Calculated properties

Formula & System & Method & Remark & Position of the +2/+1 charge transition level relative to the valence-band maximum of 4H-SiC [eV] & Position of the +1/0 charge transition level relative to the valence-band maximum of 4H-SiC [eV] & Position of the 0/-1 charge transition level relative to the valence-band maximum of 4H-SiC [eV] & Position of the -1/-2 charge transition level relative to the valence-band maximum of 4H-SiC [eV] \\
\hline
a C vacancy near the interface of SiO2 on the polar faces of 4H-SiC & 6.4 Å into the 4H-SiC from interface 1, the Si face, (0001), of 4H-SiC against SiO2, at a site bonded to 4 Si & TASK & one site in one model; the same calculation in HSE06 missed its lab check & 1.29 & 1.38 & 2.44 & 2.39 \\